Computed values

Within r2SCAN+U, Ag3NiCl6 (R-3) is found to have a net spin moment of 0.1 μB per atom.

Mg14ZnCoO16 (Pmmm) was studied in r2SCAN+U, where its net spin moment equals 0.0 μB per atom.

Within r2SCAN meta-GGA, Mn2Pd6Cu (Fmmm) is found to have a net spin moment of 0.0 μB per atom.

Within r2SCAN meta-GGA, Sc2ZrZn9 (R-3m) is found to have a net spin moment of 0.0 μB per atom.